## pair of neutral Cr and Mn atoms in vacuum, most stable electronic state found, E = 0 for the dissociated atoms
scalar-relativistic LDA results
remark: not checked against measurements
V(r = 0.5 Å): 1053.9 eV
V(r = 0.6 Å): 524.2 eV
V(r = 0.7 Å): 273.3 eV
V(r = 0.8 Å): 149.3 eV
V(r = 0.9 Å): 83.39 eV
V(r = 1 Å): 45.65 eV

## bare monoclinic HfO2(001), surface Hf atom (bonded to 6 O; 0.8 Å below the adsorbate-free surface's top heavy atom) beside intact adsorbed acetic acid, coverage 0.95 per nm²
r2SCAN+rVV10 results
remark: the surface is metastable, as it has a lower form; at best metastable, as a reacted form is lower; a bond of the surface opens
shortest Hf-O bond distance: 2.03 Å
maximum bond distance r_max(Hf–O): 2.21 Å